Calculated properties

PET-MAD-S 1.6 (machine-learned potential) gives YCu4Al2 (I4/mmm) a frequency of the lowest Γ-point optical mode (negative values denote imaginary frequencies) of 112.7 cm^-1. DFT-PBEsol predicts that Ti8Ru3Pd (P4/mmm) has a frequency of the lowest Γ-point optical mode (negative values denote imaginary frequencies) of 57.20 cm^-1. PET-OMat-S (machine-learned potential) predicts that Rh2Ir4In7Sn (Pm) has a frequency of the lowest Γ-point optical mode (negative values denote imaginary frequencies) of 44.85 cm^-1. AM05 gives BaSrAgSb (F-43m) a frequency of the lowest Γ-point optical mode (negative values denote imaginary frequencies) of 65.92 cm^-1. rVV10 predicts that CBrN (P4/nmm) (at 1.5 GPa) has a frequency of the lowest Γ-point optical mode (negative values denote imaginary frequencies) of 80.09 cm^-1. HSE06+D3(BJ) gives C2H6Cd (P21/c) (at 4 GPa) a frequency of the lowest Γ-point optical mode (negative values denote imaginary frequencies) of 39.20 cm^-1. DFT-PBEsol gives AmI$_3$ (P6$_3$/m) a frequency of the lowest Γ-point optical mode (negative values denote imaginary frequencies) of 36.47 cm^-1. hybrid DFT (HSE06) gives PtCuGaIn (F-43m) a frequency of the lowest Γ-point optical mode (negative values denote imaginary frequencies) of 76.40 cm^-1. PET-MAD-S 1.6 (machine-learned potential) predicts that Sc$_4$AsSb$_2$Bi (P2/m) has a frequency of the lowest Γ-point optical mode (negative values denote imaginary frequencies) of 58.33 cm^-1. DFT (LDA) predicts that CS$_{14}$ (R-3m) has a frequency of the lowest Γ-point optical mode (negative values denote imaginary frequencies) of 47.35 cm^-1. DFT-PBEsol predicts that SrVFeP2 (I-4m2) has a frequency of the lowest Γ-point optical mode (negative values denote imaginary frequencies) of 117.5 cm^-1. PET-OMat-S (machine-learned potential) predicts that AgGe$_2$As$_3$ (Cc) has a frequency of the lowest Γ-point optical mode (negative values denote imaginary frequencies) of 32.24 cm^-1. PET-OMat-S (machine-learned potential) predicts that Ni$_3$Zn$_2$Sn (P-3m1) has a frequency of the lowest Γ-point optical mode (negative values denote imaginary frequencies) of 88.99 cm^-1. PET-OMat-S (machine-learned potential) gives CoPb$_2$ (C2/m) a frequency of the lowest Γ-point optical mode (negative values denote imaginary frequencies) of 46.15 cm^-1. PET-OMat-S+D3(BJ) (machine-learned potential) predicts that H$_5$NCl$_2$ (Imm2) has a frequency of the lowest Γ-point optical mode (negative values denote imaginary frequencies) of 76.41 cm^-1. DFT (r2SCAN) predicts that Ge2CdBi2 (I4/mmm) has a frequency of the lowest Γ-point optical mode (negative values denote imaginary frequencies) of -48.77 cm^-1. DFT (LDA) predicts that RuAu3Al4 (P4/mmm) has a frequency of the lowest Γ-point optical mode (negative values denote imaginary frequencies) of 19.59 cm^-1. rVV10 gives TiSn$_2$NbTe$_8$ (P3m1) a frequency of the lowest Γ-point optical mode (negative values denote imaginary frequencies) of 12.72 cm^-1. hybrid DFT (HSE06) gives TiNiGe (P-6m2) a frequency of the lowest Γ-point optical mode (negative values denote imaginary frequencies) of 119.8 cm^-1. hybrid DFT (HSE06) gives Sr6Ga2O (Fm-3m) a frequency of the lowest Γ-point optical mode (negative values denote imaginary frequencies) of -51.51 cm^-1. hybrid DFT (HSE06) predicts that HfPdCoGa (F-43m) has a frequency of the lowest Γ-point optical mode (negative values denote imaginary frequencies) of 158.7 cm^-1. hybrid DFT (HSE06) gives Ta$_4$Nb$_2$C$_3$ (P3m1) a frequency of the lowest Γ-point optical mode (negative values denote imaginary frequencies) of 62.61 cm^-1. r²SCAN+D3(BJ) predicts that C3H5N5 (P21/c) (at 2 GPa) has a frequency of the lowest Γ-point optical mode (negative values denote imaginary frequencies) of 42.43 cm^-1. DFT-PBEsol predicts that Ag2FeCuBi2O8 (P-4) has a frequency of the lowest Γ-point optical mode (negative values denote imaginary frequencies) of 35.68 cm^-1. MACE-MPA-0 (machine-learned potential) predicts that V$_3$IrNi$_3$Si$_5$ (R3m) has a frequency of the lowest Γ-point optical mode (negative values denote imaginary frequencies) of 49.09 cm^-1. MACE-MPA-0 (machine-learned potential) gives Sn5Ge10C (P3m1) a frequency of the lowest Γ-point optical mode (negative values denote imaginary frequencies) of 20.31 cm^-1. PET-OMat-S (machine-learned potential) predicts that Cu$_2$ZnSiS$_2$Se$_2$ (P1) has a frequency of the lowest Γ-point optical mode (negative values denote imaginary frequencies) of 63.61 cm^-1. MACE-MPA-0 (machine-learned potential) gives La$_2$Lu$_2$In$_2$O (I4/mmm) a frequency of the lowest Γ-point optical mode (negative values denote imaginary frequencies) of 63.56 cm^-1. WC predicts that wurtzite InN (P63mc) (+2.25% biaxial strain in the (0001) plane) has a frequency of the lowest Γ-point optical mode (negative values denote imaginary frequencies) of 87.97 cm^-1. hybrid DFT (HSE06) predicts that Cr$_7$Ge (Pm-3) has a frequency of the lowest Γ-point optical mode (negative values denote imaginary frequencies) of 149.0 cm^-1. SevenNet-l3i5 (machine-learned potential) gives CsRb$_3$Cd$_4$O$_2$S$_4$ (P1) a frequency of the lowest Γ-point optical mode (negative values denote imaginary frequencies) of 46.73 cm^-1. DFT (r2SCAN) gives Co4Sn (R-3m) a frequency of the lowest Γ-point optical mode (negative values denote imaginary frequencies) of 69.07 cm^-1.